## Ba2CN2H2 (#164)
rev-vdW-DF2 results
hole mass (harmonic mean over directions): 1.387 m_e
elastic constant C11: 62.33 GPa
elastic constant C12: 27.26 GPa
elastic constant C13: 29.25 GPa
elastic constant C33: 67.60 GPa